DFT results

| compound | symmetry | case | method | remark | result |
|---|---|---|---|---|---|
| defect-pyrochlore BaZrO3 | - | stress-free | HSE06 on r2SCAN+rVV10 geometries | not checked against measurements; the defect-pyrochlore cell's phonons weren't tested | E_rel (perovskite reference) 1423.4 meV per formula unit |
| amorphous InGaZnO4 | - | O atom (bonded to 3 Ga and 1 Zn; 3.86 Å from the defect) at interstitial H (charge -1; as a hydroxyl; nearest metals Ga at 2.3 Å, In at 2.4 Å, Ga at 2.4 Å, Ga at 2.6 Å and In at 3.0 Å) | r2SCAN meta-GGA | such values missed their lab check; a learned potential made the glass; metals trap two of the electrons, and in HSE06 such forms are almost never as stable as charge +1; includes a lasting rearrangement of the glass | NQCC C_Q for ¹⁷O -3.10 MHz; quadrupolar asymmetry 0.34 |
| gas-phase dissociative ionization e⁻ + BMe(NMe3) → B(NMe3)⁺ + CH3 + 2 e⁻ | - | - | ωB97M-V//ωB97X-D3(BJ) | not checked against measurements | thermochemical threshold at 0 K 8.70 eV |
| iridium monosilicide (IrSi) | Pnma | substrate-free layer, 0.42 nm thick, parallel to the (101) plane, atomic layers: 6, termination: Ir on Si (both surfaces), as-cut outer layer spacing: 0.21 Å | RPBE on rescaled r2SCAN geometries | partly reconstructed from the ideal cut | DOS at EF 0.487 states/(eV atom) |
| a free-standing (111) film of 5 cation layers cut from polar orthorhombic (Pca21) ZrO2 | - | polar axis c, 1×2 cell, with 3 × (F⁻ added on the positive face and O replaced by F on the negative face) per 92 Å² cell | r2SCAN+rVV10 | not checked against measurements | avg. O bond length (O CN = 4, negative polar face) 2.19 Å; average Bader charge of O bonded to 4 cations at the negative polar face -1.34 e |
| a free-standing (111) film of 5 cation layers cut from monoclinic (P21/c) Hf0.5Zr0.5O2 | - | Hf and Zr in alternate planes, with 1 × (O added as a peroxide) on each face per 49 Å² cell | LDA on r2SCAN+rVV10 geometries | not checked against measurements | surface energy σ (mean of both faces, relative to the crystal and free O2 at 0 K) 1.53 J m⁻²; energy with respect to the bulk monoclinic (P21/c) phase and isolated O2 at 0 K 467.8 meV per cation; adsorption energy per O atom as peroxide, relative to the bare film and O2 (negative if favorable) -0.148 eV; abs. face-to-face vacuum-level offset 0.08 eV |
| titanium disilicide (TiSi2) | Fddd | substrate-free layer, 1.07 nm thick, parallel to the (001) plane, a shortest and c longest, 5 atomic planes, 5.1 ordered F adatoms per nm² on the top side, I ∥ [100] at 300 K | PBEsol on rescaled r2SCAN geometries | not checked against measurements; for the clean film: functionals differ widely on its moments | ballistic conductance relative to the clean film along the same crystal direction 0.808 |
| WF6 on unpassivated MgO(100) | - | adsorbed without dissociation, 0.71/nm² | HSE06-D3//r2SCAN+rVV10 | not checked against measurements; a bond of the surface opens | Ead (negative values indicate attraction to the surface) -2.36 eV |